Calculated properties

Crystal & Case & Theory & Bond length Be-N (at the defect, 64-site cell, one k-point) [Å] \\
\hline
InP & defect pair of Be incorporated on the In sublattice and N incorporated on the P sublattice, charge state +2, Cs symmetry & PBEsol at r2SCAN's lattice & 1.535 \\